Within HSE06, YVN₂ [No. 194] is found to have a lowest zone-centre optic mode frequency (negative when imaginary) of 104.9 cm^-1.